DFT results

According to r²SCAN, a V_O carrying 2 extra H atoms near the HfSiO$_{4}$/Si(001) heterointerface (0.4 Å from the upper (001) face of Si, interface 1, into amorphous HfSiO$_{4}$) (remark: one site in one model; the passivant doesn't stay bonded at the defect; this method missed its lab check) has a H-H bond length (charge state 0) of 0.745 Å, a harmonic H-H stretch wavenumber (charge state 0) of 4335 cm-1, an anharmonic H-H stretch wavenumber (charge state 0) of 4076 cm-1, a harmonic D-D stretch wavenumber (charge state 0) of 3066 cm-1 and an anharmonic D-D stretch wavenumber (charge state 0) of 2936 cm-1.